Relaxed structures from a DFT study of these cases:
- bulk polar (Pca21) Hf0.5Zr0.5O2; ordered alloy, stress-free
- bulk fcc Ir; stress-free
- a shorted capacitor of polar (Pca21) Hf0.5Zr0.5O2 (111) between Ir(111) electrodes; 6 cation planes thick, ordered alloy, fcc Ir strained to fit the film, abrupt single-domain model

They can include metastable forms, forms that only their symmetry keeps from distorting, and reference structures, such as a clean host or a free molecule. Many lattices were held, and may come from another functional. Learned potentials proposed many of the starting structures, and made any amorphous part.

A periodic stack of film and electrode (12 Hf, 35 Ir, 47 O and 12 Zr atoms), relaxed in r2SCAN+rVV10 with its third lattice vector free:
106
Lattice="-3.4862 6.227 0 -7.2698 0 0 -3.1513 -1.7409 29.1487" pbc="T T T"
O -5.307 0.934 0.143
O -5.237 5.08 0.414
O -3.17 2.215 0.683
O -7.115 2.806 0.772
O -9.305 4.601 1.101
O -7.415 0.206 1.909
O -3.353 0.07 2.064
O -5.071 3.286 2.164
Zr -6.988 2.157 2.746
Hf -5.148 5.254 2.675
Hf -3.536 2.071 2.845
Zr -8.799 5.342 2.884
O -5.335 1.095 3.219
O -7.276 4.1 3.358
O -1.608 1.595 3.466
O -3.203 4.31 3.559
O -5.393 5.338 4.733
O -3.759 2.157 4.862
O -6.801 2.212 5.016
O -8.477 5.589 5.049
Hf -7.039 4.199 5.637
Zr -1.587 1.216 5.718
Zr -3.448 4.214 5.693
O -8.951 3.238 5.815
Hf -5.239 1.18 5.905
O -7.197 -0.01 6.27
O -5.17 3.405 6.591
O -3.251 0.554 6.699
O -7.519 4.434 7.604
O -8.263 1.617 7.813
O -10.338 4.242 7.91
O -5.438 1.159 7.958
Hf -7.136 0.007 8.555
O -5.24 5.329 8.631
Zr -3.573 0.008 8.689
Zr -4.988 3.266 8.737
Hf -8.723 3.289 8.853
O -3.293 2.053 9.26
O -8.781 5.412 9.614
O -6.763 2.956 9.697
O -7.66 0.436 10.477
O -4.357 3.805 10.712
O -3.108 0.037 10.869
O -8.907 3.263 10.988
O -5.258 1.209 11.528
Hf -3.326 2.085 11.472
Zr -7.091 2.117 11.619
Zr -8.442 5.319 11.713
Hf -4.922 5.39 11.852
O -6.683 4.143 12.279
O -8.85 1.273 12.584
O -10.239 5.247 12.681
O -3.989 2.735 13.26
O -4.23 -0.29 13.659
O -6.681 2.126 13.777
O -1.606 -0.81 14.035
O -8.704 3.449 14.324
Hf -6.815 4.196 14.457
Hf -4.955 1.302 14.61
Zr -10.571 4.198 14.619
Zr -8.41 1.212 14.672
O -6.555 0.07 15.223
O -10.325 1.609 15.342
O -5.131 3.299 15.387
Ir -5.955 0.443 17.268
Ir -7.379 4.904 17.338
Ir -8.534 -0.405 17.429
Ir -3.256 1.373 17.377
Ir -7.955 2.278 17.387
Ir -5.326 3.182 17.41
Ir -9.967 4.054 17.447
Ir -4.373 0.197 19.508
Ir -6.389 1.958 19.544
Ir -6.983 -0.691 19.608
Ir -9.017 1.092 19.583
Ir -11.063 2.854 19.568
Ir -8.424 3.765 19.61
Ir -5.836 4.631 19.574
Ir -5.432 -0.974 21.785
Ir -10.091 -0.085 21.784
Ir -7.459 0.809 21.804
Ir -4.848 1.687 21.788
Ir -9.503 2.568 21.798
Ir -6.875 3.47 21.791
Ir -11.527 4.36 21.785
Ir -3.878 -1.273 23.959
Ir -8.539 -0.366 23.973
Ir -5.901 0.513 24.041
Ir -7.953 2.279 24.005
Ir -5.327 3.178 24.019
Ir -9.993 4.08 23.999
Ir -10.584 1.389 24.059
Ir -8.446 3.793 26.136
Ir -9.597 -1.515 26.153
Ir -6.991 -0.637 26.223
Ir -6.421 2.046 26.177
Ir -11.022 2.935 26.187
Ir -4.351 0.184 26.27
Ir -8.999 1.107 26.269
O -6.503 2.341 28.204
O -10.992 3.127 28.224
O -4.439 -0.62 28.424
Hf -11.941 1.422 28.839
Zr -6.394 -1.529 28.95
Zr -8.243 1.25 29.037
Hf -13.631 4.251 29.02
